Computed values

monoclinic Ir2SiS3 in P2_1, temperature: 300 by Boltzmann equation in PET-MAD, on a structure that the potential relaxed and DFT didn't -> average κL at 300 K (MLIP, BTE) 10.14 W m-1 K-1, κph at 300 K along the most thermally conductive direction, from the BTE using a machine learning potential (MLP) 11.55 W m-1 K-1, smallest eigenvalue of κ_lat (ML potential, phonon BTE, T = 300 K) 7.99 W m-1 K-1, ratio of κL along the most conductive direction to that along the least conductive at 300 K (Boltzmann transport, ML interatomic potential) 1.45, isotopically pure mean κL at 300 K (MLIP, BTE) 10.22 W m-1 K-1, average fractional linewidth Γ/ω at T = 300 K from the phonon BTE with an ML potential 1.12 %
rhombohedral CsSc2TaO6 in R-3, temperature: 300 by Boltzmann equation in PET-MAD, on a structure that the potential relaxed and DFT didn't -> average κL at 300 K (MLIP, BTE) 3.64 W m-1 K-1, κph at 300 K along the most thermally conductive direction, from the BTE using a machine learning potential (MLP) 4.98 W m-1 K-1, smallest eigenvalue of κ_lat (ML potential, phonon BTE, T = 300 K) 0.96 W m-1 K-1, ratio of κL along the most conductive direction to that along the least conductive at 300 K (Boltzmann transport, ML interatomic potential) 5.17, isotopically pure mean κL at 300 K (MLIP, BTE) 3.64 W m-1 K-1, average fractional linewidth Γ/ω at T = 300 K from the phonon BTE with an ML potential 2.20 %
rhombohedral ScAlB2O6 in R-3, temperature: 300 by Boltzmann equation in PET-MAD, on a structure that the potential relaxed and DFT didn't -> average κL at 300 K (MLIP, BTE) 19.49 W m-1 K-1, κph at 300 K along the most thermally conductive direction, from the BTE using a machine learning potential (MLP) 19.82 W m-1 K-1, smallest eigenvalue of κ_lat (ML potential, phonon BTE, T = 300 K) 18.82 W m-1 K-1, ratio of κL along the most conductive direction to that along the least conductive at 300 K (Boltzmann transport, ML interatomic potential) 1.05, isotopically pure mean κL at 300 K (MLIP, BTE) 19.66 W m-1 K-1, average fractional linewidth Γ/ω at T = 300 K from the phonon BTE with an ML potential 0.91 %
tetragonal CuBe30AlSe32 in P-42m, temperature: 300 by Boltzmann equation in PET-MAD, on a structure that the potential relaxed and DFT didn't -> average κL at 300 K (MLIP, BTE) 34.56 W m-1 K-1, isotopically pure mean κL at 300 K (MLIP, BTE) 51.41 W m-1 K-1, average fractional linewidth Γ/ω at T = 300 K from the phonon BTE with an ML potential 0.25 %, relative coherence contribution to the lattice thermal conductivity at 300 K (BTE, machine-learned potential) 3.39 %, relative weight of the four-phonon channel in the scattering of phonons that carry heat, from MLIP-based Boltzmann transport at 300 K 8.5 %, phonon mean free path at which the normalized cumulative κL reaches 0.5 (BTE with an MLFF, T = 300 K) 103.6 nm
tetragonal CuPd4O5 in P4_2/m, temperature: 300 by Boltzmann equation in PET-MAD, on a structure that the potential relaxed and DFT didn't -> average κL at 300 K (MLIP, BTE) 35.46 W m-1 K-1, κph at 300 K along the most thermally conductive direction, from the BTE using a machine learning potential (MLP) 36.45 W m-1 K-1, smallest eigenvalue of κ_lat (ML potential, phonon BTE, T = 300 K) 34.96 W m-1 K-1, ratio of κL along the most conductive direction to that along the least conductive at 300 K (Boltzmann transport, ML interatomic potential) 1.04, isotopically pure mean κL at 300 K (MLIP, BTE) 37.50 W m-1 K-1, average fractional linewidth Γ/ω at T = 300 K from the phonon BTE with an ML potential 0.60 %
monoclinic PbBiMnO4 in P2_1/c, temperature: 300 by Boltzmann equation in PET-OMat, on a structure that the potential relaxed and DFT didn't -> average κL at 300 K (MLIP, BTE) 0.99 W m-1 K-1, κph at 300 K along the most thermally conductive direction, from the BTE using a machine learning potential (MLP) 1.17 W m-1 K-1, smallest eigenvalue of κ_lat (ML potential, phonon BTE, T = 300 K) 0.88 W m-1 K-1, ratio of κL along the most conductive direction to that along the least conductive at 300 K (Boltzmann transport, ML interatomic potential) 1.33, isotopically pure mean κL at 300 K (MLIP, BTE) 0.99 W m-1 K-1, average fractional linewidth Γ/ω at T = 300 K from the phonon BTE with an ML potential 5.96 %
orthorhombic CuCdPtGeO6 in Pmma, temperature: 300 by Boltzmann equation in PET-MAD, on a structure that the potential relaxed and DFT didn't -> average κL at 300 K (MLIP, BTE) 12.64 W m-1 K-1, κph at 300 K along the most thermally conductive direction, from the BTE using a machine learning potential (MLP) 18.38 W m-1 K-1, smallest eigenvalue of κ_lat (ML potential, phonon BTE, T = 300 K) 7.68 W m-1 K-1, ratio of κL along the most conductive direction to that along the least conductive at 300 K (Boltzmann transport, ML interatomic potential) 2.39, isotopically pure mean κL at 300 K (MLIP, BTE) 12.89 W m-1 K-1, average fractional linewidth Γ/ω at T = 300 K from the phonon BTE with an ML potential 1.47 %
CoAlB2O6 in R-3, temperature: 300 by Boltzmann equation in PET-MAD, on a structure that the potential relaxed and DFT didn't -> average κL at 300 K (MLIP, BTE) 46.74 W m-1 K-1, κph at 300 K along the most thermally conductive direction, from the BTE using a machine learning potential (MLP) 50.08 W m-1 K-1, smallest eigenvalue of κ_lat (ML potential, phonon BTE, T = 300 K) 40.04 W m-1 K-1, ratio of κL along the most conductive direction to that along the least conductive at 300 K (Boltzmann transport, ML interatomic potential) 1.25, isotopically pure mean κL at 300 K (MLIP, BTE) 47.19 W m-1 K-1, average fractional linewidth Γ/ω at T = 300 K from the phonon BTE with an ML potential 0.51 %
Rb2BiNi3O8 in P-1, temperature: 300 by Boltzmann equation in PET-OMat, on a structure that the potential relaxed and DFT didn't -> average κL at 300 K (MLIP, BTE) 1.49 W m-1 K-1, isotopically pure mean κL at 300 K (MLIP, BTE) 1.49 W m-1 K-1, average fractional linewidth Γ/ω at T = 300 K from the phonon BTE with an ML potential 2.60 %, relative coherence contribution to the lattice thermal conductivity at 300 K (BTE, machine-learned potential) 22.00 %, relative weight of the four-phonon channel in the scattering of phonons that carry heat, from MLIP-based Boltzmann transport at 300 K 6.0 %, phonon mean free path at which the normalized cumulative κL reaches 0.5 (BTE with an MLFF, T = 300 K) 8.0 nm
Be4V2O9 in P-4, temperature: 300, grain: 20 by Boltzmann equation in PET-MAD, on a structure that the potential relaxed and DFT didn't -> average κL at 300 K (MLIP, BTE) 24.67 W m-1 K-1, κph at 300 K along the most thermally conductive direction, from the BTE using a machine learning potential (MLP) 27.75 W m-1 K-1, smallest eigenvalue of κ_lat (ML potential, phonon BTE, T = 300 K) 23.13 W m-1 K-1, ratio of κL along the most conductive direction to that along the least conductive at 300 K (Boltzmann transport, ML interatomic potential) 1.20, isotopically pure mean κL at 300 K (MLIP, BTE) 24.71 W m-1 K-1, average fractional linewidth Γ/ω at T = 300 K from the phonon BTE with an ML potential 0.59 %
half-Heusler TiPtGe, temperature: 300 by Boltzmann equation in PET-MAD, on a structure that the potential relaxed and DFT didn't -> average κL at 300 K (MLIP, BTE) 25.35 W m-1 K-1, κph at 300 K along the most thermally conductive direction, from the BTE using a machine learning potential (MLP) 25.35 W m-1 K-1, smallest eigenvalue of κ_lat (ML potential, phonon BTE, T = 300 K) 25.35 W m-1 K-1, ratio of κL along the most conductive direction to that along the least conductive at 300 K (Boltzmann transport, ML interatomic potential) 1.00, isotopically pure mean κL at 300 K (MLIP, BTE) 26.11 W m-1 K-1, average fractional linewidth Γ/ω at T = 300 K from the phonon BTE with an ML potential 0.45 %
CuCoO2 in R-3m, temperature: 300 by Boltzmann equation in PET-MAD, on a structure that the potential relaxed and DFT didn't -> average κL at 300 K (MLIP, BTE) 103.50 W m-1 K-1, κph at 300 K along the most thermally conductive direction, from the BTE using a machine learning potential (MLP) 108.61 W m-1 K-1, smallest eigenvalue of κ_lat (ML potential, phonon BTE, T = 300 K) 100.94 W m-1 K-1, ratio of κL along the most conductive direction to that along the least conductive at 300 K (Boltzmann transport, ML interatomic potential) 1.08, isotopically pure mean κL at 300 K (MLIP, BTE) 106.11 W m-1 K-1, average fractional linewidth Γ/ω at T = 300 K from the phonon BTE with an ML potential 1.36 %
cubic MnAl2O4 in Fd-3m, temperature: 300 by Boltzmann equation in PET-OMat, on a structure that the potential relaxed and DFT didn't -> average κL at 300 K (MLIP, BTE) 13.08 W m-1 K-1, κph at 300 K along the most thermally conductive direction, from the BTE using a machine learning potential (MLP) 13.08 W m-1 K-1, smallest eigenvalue of κ_lat (ML potential, phonon BTE, T = 300 K) 13.08 W m-1 K-1, ratio of κL along the most conductive direction to that along the least conductive at 300 K (Boltzmann transport, ML interatomic potential) 1.00, isotopically pure mean κL at 300 K (MLIP, BTE) 13.09 W m-1 K-1, average fractional linewidth Γ/ω at T = 300 K from the phonon BTE with an ML potential 1.50 %
CoSc3O6 in R-3, temperature: 300 by Boltzmann equation in PET-MAD, on a structure that the potential relaxed and DFT didn't -> average κL at 300 K (MLIP, BTE) 17.12 W m-1 K-1, κph at 300 K along the most thermally conductive direction, from the BTE using a machine learning potential (MLP) 17.73 W m-1 K-1, smallest eigenvalue of κ_lat (ML potential, phonon BTE, T = 300 K) 15.88 W m-1 K-1, ratio of κL along the most conductive direction to that along the least conductive at 300 K (Boltzmann transport, ML interatomic potential) 1.12, isotopically pure mean κL at 300 K (MLIP, BTE) 17.12 W m-1 K-1, average fractional linewidth Γ/ω at T = 300 K from the phonon BTE with an ML potential 0.96 %
tetragonal HfZrNi2InBi in I-4, temperature: 300 by Boltzmann equation in PET-MAD, on a structure that the potential relaxed and DFT didn't -> average κL at 300 K (MLIP, BTE) 6.71 W m-1 K-1, isotopically pure mean κL at 300 K (MLIP, BTE) 6.76 W m-1 K-1, average fractional linewidth Γ/ω at T = 300 K from the phonon BTE with an ML potential 0.90 %, relative weight of the four-phonon channel in the scattering of phonons that carry heat, from MLIP-based Boltzmann transport at 300 K 4.0 %, phonon mean free path at which the normalized cumulative κL reaches 0.5 (BTE with an MLFF, T = 300 K) 38.8 nm
orthorhombic CdNiPtO4 in Imma, temperature: 300, grain: 50 by Boltzmann equation in PET-OMat, on a structure that the potential relaxed and DFT didn't -> average κL at 300 K (MLIP, BTE) 15.55 W m-1 K-1, κph at 300 K along the most thermally conductive direction, from the BTE using a machine learning potential (MLP) 19.92 W m-1 K-1, smallest eigenvalue of κ_lat (ML potential, phonon BTE, T = 300 K) 12.88 W m-1 K-1, ratio of κL along the most conductive direction to that along the least conductive at 300 K (Boltzmann transport, ML interatomic potential) 1.55, isotopically pure mean κL at 300 K (MLIP, BTE) 15.87 W m-1 K-1, average fractional linewidth Γ/ω at T = 300 K from the phonon BTE with an ML potential 1.01 %
trigonal CsSrSbO3 in P3, temperature: 300 by Boltzmann equation in PET-MAD, on a structure that the potential relaxed and DFT didn't -> average κL at 300 K (MLIP, BTE) 1.39 W m-1 K-1, κph at 300 K along the most thermally conductive direction, from the BTE using a machine learning potential (MLP) 1.74 W m-1 K-1, smallest eigenvalue of κ_lat (ML potential, phonon BTE, T = 300 K) 0.68 W m-1 K-1, ratio of κL along the most conductive direction to that along the least conductive at 300 K (Boltzmann transport, ML interatomic potential) 2.56, isotopically pure mean κL at 300 K (MLIP, BTE) 1.39 W m-1 K-1, average fractional linewidth Γ/ω at T = 300 K from the phonon BTE with an ML potential 3.88 %
monoclinic CaCo2O4 in P2_1/m, temperature: 300 by Boltzmann equation in PET-MAD, on a structure that the potential relaxed and DFT didn't -> average κL at 300 K (MLIP, BTE) 26.57 W m-1 K-1, κph at 300 K along the most thermally conductive direction, from the BTE using a machine learning potential (MLP) 34.75 W m-1 K-1, smallest eigenvalue of κ_lat (ML potential, phonon BTE, T = 300 K) 12.77 W m-1 K-1, ratio of κL along the most conductive direction to that along the least conductive at 300 K (Boltzmann transport, ML interatomic potential) 2.72, isotopically pure mean κL at 300 K (MLIP, BTE) 26.95 W m-1 K-1, average fractional linewidth Γ/ω at T = 300 K from the phonon BTE with an ML potential 0.56 %
Cs2InGaTe4 in C2/c, temperature: 300 by Boltzmann equation in PET-MAD, on a structure that the potential relaxed and DFT didn't -> average κL at 300 K (MLIP, BTE) 0.25 W m-1 K-1, κph at 300 K along the most thermally conductive direction, from the BTE using a machine learning potential (MLP) 0.29 W m-1 K-1, smallest eigenvalue of κ_lat (ML potential, phonon BTE, T = 300 K) 0.17 W m-1 K-1, ratio of κL along the most conductive direction to that along the least conductive at 300 K (Boltzmann transport, ML interatomic potential) 1.71, isotopically pure mean κL at 300 K (MLIP, BTE) 0.25 W m-1 K-1, average fractional linewidth Γ/ω at T = 300 K from the phonon BTE with an ML potential 5.64 %
tetragonal BeSiN2 in P-4m2, temperature: 300, grain: 20 by Boltzmann equation in PET-MAD, on a structure that the potential relaxed and DFT didn't -> average κL at 300 K (MLIP, BTE) 246.32 W m-1 K-1, κph at 300 K along the most thermally conductive direction, from the BTE using a machine learning potential (MLP) 291.13 W m-1 K-1, smallest eigenvalue of κ_lat (ML potential, phonon BTE, T = 300 K) 156.71 W m-1 K-1, ratio of κL along the most conductive direction to that along the least conductive at 300 K (Boltzmann transport, ML interatomic potential) 1.86, isotopically pure mean κL at 300 K (MLIP, BTE) 265.15 W m-1 K-1, average fractional linewidth Γ/ω at T = 300 K from the phonon BTE with an ML potential 0.16 %
tetragonal CdAsP in P4_12_12, temperature: 300 by Boltzmann equation in PET-MAD, on a structure that the potential relaxed and DFT didn't -> average κL at 300 K (MLIP, BTE) 4.43 W m-1 K-1, κph at 300 K along the most thermally conductive direction, from the BTE using a machine learning potential (MLP) 4.69 W m-1 K-1, smallest eigenvalue of κ_lat (ML potential, phonon BTE, T = 300 K) 3.92 W m-1 K-1, ratio of κL along the most conductive direction to that along the least conductive at 300 K (Boltzmann transport, ML interatomic potential) 1.20, isotopically pure mean κL at 300 K (MLIP, BTE) 4.48 W m-1 K-1, average fractional linewidth Γ/ω at T = 300 K from the phonon BTE with an ML potential 1.37 %
monoclinic LuBO3 in C2/c, temperature: 300 by Boltzmann equation in PET-OMat, on a structure that the potential relaxed and DFT didn't -> average κL at 300 K (MLIP, BTE) 3.53 W m-1 K-1, isotopically pure mean κL at 300 K (MLIP, BTE) 3.54 W m-1 K-1, average fractional linewidth Γ/ω at T = 300 K from the phonon BTE with an ML potential 3.01 %, relative coherence contribution to the lattice thermal conductivity at 300 K (BTE, machine-learned potential) 12.54 %, relative weight of the four-phonon channel in the scattering of phonons that carry heat, from MLIP-based Boltzmann transport at 300 K 5.1 %, phonon mean free path at which the normalized cumulative κL reaches 0.5 (BTE with an MLFF, T = 300 K) 51.6 nm
tetragonal SnSeS in P4_122, temperature: 300 by Boltzmann equation in PET-MAD, on a structure that the potential relaxed and DFT didn't -> average κL at 300 K (MLIP, BTE) 3.38 W m-1 K-1, κph at 300 K along the most thermally conductive direction, from the BTE using a machine learning potential (MLP) 3.66 W m-1 K-1, smallest eigenvalue of κ_lat (ML potential, phonon BTE, T = 300 K) 3.24 W m-1 K-1, ratio of κL along the most conductive direction to that along the least conductive at 300 K (Boltzmann transport, ML interatomic potential) 1.13, isotopically pure mean κL at 300 K (MLIP, BTE) 3.42 W m-1 K-1, average fractional linewidth Γ/ω at T = 300 K from the phonon BTE with an ML potential 2.10 %
TlCuCd2Sb2S6 in I-42m, temperature: 300 by Boltzmann equation in PET-MAD, on a structure that the potential relaxed and DFT didn't -> average κL at 300 K (MLIP, BTE) 0.48 W m-1 K-1, κph at 300 K along the most thermally conductive direction, from the BTE using a machine learning potential (MLP) 0.50 W m-1 K-1, smallest eigenvalue of κ_lat (ML potential, phonon BTE, T = 300 K) 0.42 W m-1 K-1, ratio of κL along the most conductive direction to that along the least conductive at 300 K (Boltzmann transport, ML interatomic potential) 1.19, isotopically pure mean κL at 300 K (MLIP, BTE) 0.48 W m-1 K-1, average fractional linewidth Γ/ω at T = 300 K from the phonon BTE with an ML potential 3.68 %